Cu (single atom) / free-standing pristine hexagonal SiO2 bilayer
functional: RPBE on r2SCAN+rVV10 geometries
remark: not checked against measurements
Eb for penetration through the sheet, from the most stable site: 0.24 eV

one Mo atom on free-standing pristine monolayer 1H-WSe2, at 4% biaxial tension
functional: r2SCAN+rVV10
remark: not checked against measurements; may not be converged; assumes that the spin changes freely
Eb for penetration through the sheet, from the most stable site: 2.75 eV

single Pd adatom on a free-standing pristine InSe monolayer
functional: HSE06+rVV10 on r2SCAN+rVV10 geometries
remark: not checked against measurements
Eb for penetration through the sheet, from the most stable site: 1.31 eV

one Pd atom on free-standing monolayer 1H-MoTe2 with one Mo vacancy
functional: rev-vdW-DF2 on r2SCAN+rVV10 geometries
remark: not checked against measurements; leaving the opening costs more
Eb for penetration through the sheet, from the most stable site: 2.51 eV